DFT results

GGA-PBEsol run on Pb2SeTe (space group P-1, #2), (001) slab, 21.8 Å thick finished: ionization energy = 4.08 eV
DFT-LDA run on ScCdInO4 (space group R3m, #160), (11-20) slab, 7.0 Å thick finished: ionization energy = 6.00 eV
r²SCAN run on CaO, (001) slab, 7.2 Å thick finished: ionization energy = 4.23 eV
r²SCAN+D3(BJ)-ATM run on Mo3S4Se2, 2D sheet (remark: doubtful) finished: ionization energy = 6.20 eV
PBE+D3(BJ) run on In2S3 (space group R-3m, #166), 2D sheet, 1-layer-thick film finished: ionization energy = 6.86 eV
SCAN run on chalcopyrite CdSnAs2 (space group I-42d), (110) surface, 8.6 Å film finished: ionization energy = 5.13 eV
DFT-LDA run on Sn2SSe (space group Amm2, #38), 2D sheet, number of layers: 4 (remark: doubtful) finished: ionization energy = 4.48 eV
GGA-PBEsol run on BaHfS3 (space group P3m1, #156), (11-20) slab, 8.9 Å thick finished: ionization energy = 4.30 eV
GGA-PBE run on wurtzite MgO (space group P63mc, #186), (10-10) slab, 14.3 Å thick finished: ionization energy = 5.19 eV; vs experiment: MgO (Fm-3m): ionisation energy 9.1 eV (UPS)
PBE+D3(BJ) run on 4H-SnS2, 2D sheet, number of layers: 2 finished: ionization energy = 6.70 eV; vs experiment: SnS2 (P-3m1): ionisation energy 6.44 eV (single crystal, 300 K, slight surface contamination, possible band bending, XPS)
r²SCAN run on HfS2 (space group P63/mmc, #194), 2D sheet, number of layers: 2 finished: ionization energy = 6.94 eV
r²SCAN run on scotlandite (PbSO3), (010) slab, 8.1 Å thick finished: ionization energy = 6.21 eV
DFT-LDA run on monoclinic ZrO2, (010) slab, 7.9 Å thick finished: ionization energy = 4.08 eV
HSE06@PBE run on GaAlN2 (space group Pmc21, #26), (010) slab, 5.5 Å thick finished: ionization energy = 6.58 eV
DFT-LDA run on Ge4TeSe3, sheet finished: ionization energy = 4.32 eV
GGA-PBE run on alpha-HGaO2, (010) slab, 4.5 Å thick finished: ionization energy = 8.43 eV